{"formula": "Ag on Pd(100), at 285 K and 0.5 ML/s", "xc": "VASP (PBE)", "energy barrier for descending a step [eV]": 0.469, "log₁₀ of the nucleation density in islands/cm²": 12.85, "bare area fraction of the seed at θ = 1 ML [%]": 20.8, "atoms incorporated in the seed via site exchange [%]": 0.0}
{"formula": "Cu on Pd(100), at 300 K and 0.01 ML/s", "xc": "DFT-PBE", "energy barrier for descending a step [eV]": 0.503}